Simulation summary

Task: estimate the r²SCAN result for V2WRh9 in R-3m.
Answer: free-carrier plasma frequency 4.33 eV, RMS Fermi velocity 4.16 ×10⁵ m/s, λ × ρ_0 11.9 ×10⁻¹⁶ Ω m², plasma frequency along the direction where it is lowest 3.64 eV, largest intraband plasma frequency 4.63 eV and figure of merit ρλ along the optimal transport axis 11.1 ×10⁻¹⁶ Ω m²

Q: What does HSE give for Cs2Sr(N3)4 in Cmcm?
A: The theoretical energy band gap is 5.2 eV.

Q: What does r²SCAN give for RbNa2H3 in Immm?
A: The formation energy relative to the convex hull is 14 meV atom⁻¹, the cohesive energy is 1.91 eV/atom and the crystal density is 2.03 g/cm3.

Task: estimate the r²SCAN result for Pt5B2 in C2/c.
Answer: ⟨q_Bader⟩(Pt) -0.19 e and ⟨q_Bader⟩(B) 0.47 e

Q: What does r²SCAN give for Mg3Pd2Sn2 in C2/m?
A: The principal EFG component V_zz at the Pd site is 5.81 ×10²¹ V/m², the Pd quadrupolar asymmetry parameter η_Q is 0.18, the modulus of the palladium nuclear quadrupole coupling e²Qq/h is 92.7 MHz, the highest pure quadrupole resonance frequency of palladium is 27.6 MHz, the principal EFG component V_zz at the Sn site is 22.8 ×10²¹ V/m² and the Sn quadrupolar asymmetry parameter η_Q is 0.18.

Task: estimate the r2SCAN+rVV10 result for Tl2PrSmS4 in P2/m.
Answer: minimum Sm–S interatomic distance 2.81 Å, minimum Pr–S interatomic distance 2.86 Å and minimum Tl–S interatomic distance 3.21 Å

Q: What does r²SCAN give for TbPdTl in P-62m?
A: The average QTAIM atomic volume of Tb is 17.7 Å³, the average QTAIM atomic volume of Pd is 23.2 Å³ and the average QTAIM atomic volume of Tl is 25.6 Å³.

Q: What does r²SCAN give for Zr8Rh in I4/mmm?
A: The color coordinate L* is 79, the color coordinate a* is 5, the color parameter b* is 2 and the metric chroma C*_ab is 5.